Calculated properties

Formula & Symmetry & Theory & Result \\
\hline
RhPdGe & Pnma, No. 62 & r²SCAN & avg. Bader charge (Rh) -0.35 e; avg. Bader charge (Pd) -0.14 e; avg. Bader charge (Ge) 0.49 e \\
La₂Pd₃Sn₄Ge & P-4m2, No. 115 & r²SCAN & avg. Bader charge (La) 1.56 e; avg. Bader charge (Pd) -0.98 e; avg. Bader charge (Sn) 0.09 e; avg. Bader charge (Ge) -0.52 e \\